DFT results

formula & space group & theory & calculated band gap [eV] \\
\hline
Ag$_6$ScF$_{12}$ & R$\bar{3}$, no. 148 & HSE06 hybrid DFT & 0.25 \\
K2NiF4-type Rb2MgF4 & I4/mmm & r2SCAN meta-GGA & 7.31 \\